First-principles data

HSE06 predicts that NbTiSi (I4/mmm, tetragonal) has a density of states within about 0.4 eV of the Fermi level of 0.460 states/eV per atom.

PBEsol predicts that PbPtS₂Se₂ (Imm2, orthorhombic) has a density of states within about 0.4 eV of the Fermi level of 0.214 states/eV per atom, a shear modulus (Hill average) of 17.89 GPa, a Young's modulus (Hill average) of 45.17 GPa, a Poisson's ratio (Hill average) of 0.263, a longitudinal speed of sound in a polycrystal of 2.836 km/s and a transverse speed of sound in a polycrystal of 1.609 km/s.

SCAN gives HfIr₂Ga (Fmmm, orthorhombic) a density of states within about 0.4 eV of the Fermi level of 0.213 states/eV per atom.

r2SCAN+SOC predicts that ordered Sn₀.₃₇₅Si₀.₁₂₅Ge₀.₅ (P4̄3m, cubic) has a density of states within about 0.4 eV of the Fermi level of 0.038 states/eV per atom and an energy of mixing from SiGe and SnGe in the F-43m structure of 32.87 meV/atom.

PBEsol gives FeCoNi₂ (P4/mmm, tetragonal) a density of states within about 0.4 eV of the Fermi level of 0.840 states/eV per atom, a spin polarisation near the Fermi level of -44.64 % and a largest spin moment on one atom of 2.733 μB.

PBEsol gives Lu₈Si₅C (I4̄, tetragonal) (using the Sc₈Si₅C cell parameters) a density of states within about 0.4 eV of the Fermi level of 0.412 states/eV per atom.

r²SCAN gives CrCo₂ (Fmmm, orthorhombic) a density of states within about 0.4 eV of the Fermi level of 1.352 states/eV per atom and a highest zone-centre vibration of the computed cell of 315.5 cm⁻¹.

r²SCAN gives Zr₆ScGa₂O₃ (C2/m, monoclinic) a density of states within about 0.4 eV of the Fermi level of 0.638 states/eV per atom.